First-principles data

Task: estimate the derived from HSE06, and from the study of doping limits (r2SCAN, against HSE06's band edges) result for BaHgS2 (space group Pmc2_1, orthorhombic).
Answer: span between the two doping limits 1.54 eV

Task: estimate the r2SCAN meta-GGA result for Cr6C5N (space group P-62m, hexagonal).
Answer: theoretical band gap 0.00 eV

Q: What does r2SCAN meta-GGA give for LiFeIr2 (space group Fm-3m)?
A: The magnetic moment is 0.00 μB/atom.

Q: What does r2SCAN meta-GGA give for BaPbAl4B4O14 (space group Amm2, orthorhombic)?
A: The magnetic moment is 0.00 μB/atom.

Task: estimate the r2SCAN meta-GGA result for orthorhombic Cr2B(113).
Answer: surface energy 3.31 J/m2

Task: estimate the r2SCAN meta-GGA result for Sc4P3 (space group R-3m, rhombohedral).
Answer: bulk modulus 76 GPa

Task: estimate the r2SCAN, against HSE06's band edges result for H at an interstitial site in CdBe3Te4 (space group I-42m, tetragonal).
Answer: defect's donor level, below the conduction-band bottom 2.02 eV, defect's acceptor level, above the valence-band top 0.74 eV, defect's deepest level, from the nearer band edge 0.74 eV and formation energy of interstitial H⁺ at the valence-band top 1.36 eV

Q: What does r2SCAN meta-GGA give for ordered Ba0.5Ca1.5NF(010) (space group P2/c, monoclinic)?
A: The semilocal ionisation energy is 1.81 eV and the semilocal electron affinity is -0.39 eV.

Task: estimate the r2SCAN meta-GGA result for Nd28C2O41 (space group P-1).
Answer: density 7.10 g/cm³ and energy above competing phases 24 meV/atom

Q: What does r2SCAN meta-GGA give for HgZnGa3As3Se2 (space group Cm)?
A: The density is 5.96 g/cm³, the energy above competing phases is 21 meV/atom and the cohesive energy is 2.90 eV/atom.

Q: What does r2SCAN+rVV10 give for ordered Sc0.8In0.2N (space group R-3m, rhombohedral)?
A: The magnetic moment is 0.00 μB/atom.

Task: estimate the r2SCAN meta-GGA result for the (100) surface of HoNi4Tl (space group F-43m) (remark: on (100), with the saddle 0.29 eV below the gas).
Answer: barrier to splitting gaseous NH3 in r2SCAN 0.00 eV